Simulation summary

r²SCAN predicts that Na2TiS3 (space group C2/m) has an ion-clamped dielectric constant (r²SCAN) of 7.40. r²SCAN predicts that Si2As2H7 (space group P21/c) has an ion-clamped dielectric constant (r²SCAN) of 3.45. r²SCAN gives Ge3MoTe3O2F16 (space group C2) an ion-clamped dielectric constant (r²SCAN) of 3.11. r²SCAN gives Mg3Nb6O11 (space group P-3m1) an ion-clamped dielectric constant (r²SCAN) of 6.83. r²SCAN predicts that ZnSi3C2N2 (space group P-4m2) has an ion-clamped dielectric constant (r²SCAN) of 5.66. r²SCAN gives LuCuTeSe (space group P3m1) an ion-clamped dielectric constant (r²SCAN) of 9.34. r²SCAN gives Sc2TeSe2 (space group R-3m) an ion-clamped dielectric constant (r²SCAN) of 9.57. r²SCAN predicts that LiTbSe2 (space group R-3m) has an ion-clamped dielectric constant (r²SCAN) of 6.13.